Computed values

crystal  case  functional  remark  static permittivity perpendicular to c (at fixed strain)  static permittivity along c (at fixed strain)
w-GaN with Ca at 12.5% of the metal sites and charge-balancing vacancies at 4.17% of the N sites  stress-free, one quasi-random Ga42Ca6N46 cell  DFT-r2SCAN  not checked against measurements; the gap is narrow, which makes responses unsure  11.16  13.55
zinc- and titanium-codoped wurtzite GaN, with 25% and 25% of cation sites occupied, respectively  stress-free, one quasi-random Ga24Zn12Ti12N48 cell  DFT-PBEsol  not checked against measurements  12.87  14.84
wurtzite Al0.75Sc0.25N with 8.33% Zn on the cation sublattice and 8.33% O on the anion sublattice  stress-free, one quasi-random Al32Sc12Zn4N44O4 cell  DFT-HSE06  -  9.05  12.55
wurtzite GaN with Zn on 16.7% of the cation sites and Si on 16.7% of the cation sites  (0001) film at -2% biaxial strain, one quasi-random Ga32Zn8Si8N48 cell  DFT (LDA)  not checked against measurements  9.61  10.87
w-ZnO with 8.33% La and 4.17% compensating vacancies on the cation sublattice  stress-free, one quasi-random Zn42La4O48 cell  r2SCAN+rVV10  not checked against measurements  12.47  11.01
hexagonal wurtzite AlN containing scandium on 25% of cation sites, arranged as whole columns along [0001]  stress-free, Al36Sc12N48 cell  DFT (LDA)  -  9.44  12.29
magnesium- and vanadium-codoped wurtzite AlN, with 4.17% and 2.08% of cation sites occupied, respectively  stress-free, one quasi-random Al45Mg2VN48 cell  r2SCAN+rVV10  -  8.16  9.79
wurtzite Ga0.75Sc0.25N with Y on 12.5% of the cation sites  stress-free, one quasi-random Ga30Sc12Y6N48 cell  r2SCAN+rVV10  not checked against measurements  11.16  15.09
wz-AlN with a cation-site In concentration of 33.3%  (0001) film at +1% biaxial strain, one quasi-random Al32In16N48 cell  DFT (LDA)  not checked against measurements  9.61  11.00
wz-Al0.83Sc0.17N with a cation-site Gd concentration of 2.08%  stress-free, one quasi-random Al39Sc8GdN48 cell  r2SCAN+rVV10  -  8.83  11.02
wurtzite-structure Al0.75Sc0.25N with 6.25% anion-site occupancy by oxygen and 2.08% charge-compensating metal-site vacancies  (0001) film at -3% biaxial strain, one quasi-random Al35Sc12N45O3 cell  DFT-r2SCAN  not checked against measurements  8.60  10.59
wz-AlN with a cation-site Sc concentration of 20.8%  stress-free, one quasi-random Al38Sc10N48 cell  r2SCAN+rVV10  -  8.83  11.34